| compound | case | theory | remark | EA (bulk band edge, mean of both faces) [eV] |
|---|---|---|---|---|
| freestanding (110)-oriented monoclinic ZrO₂ (P21/c) thin film with a thickness of 8 cation layers | 2 F in place of one O, substitution density 2 per 39 Å² on each surface | r²SCAN+rVV10 | not checked against measurements; the k-mesh can miss a band edge | 5.51 |
| freestanding (1̄01)-oriented monoclinic HfO₂ (P21/c) thin film with a thickness of 8 cation layers | adsorbate density 4 H₂O/35 Å² on each face | r²SCAN+rVV10 | not checked against measurements; some molecules are loosely bound and turn easily; sensitive to the arrangement of H; the k-mesh can miss a band edge | 1.54 |